Computed values

Cs2ClBr (space group P4mm) (biaxial ε∥ = -1.5%, (001) plane) was studied in DFT-PBE, where its mean atomic volume equals 39 Å3/atom.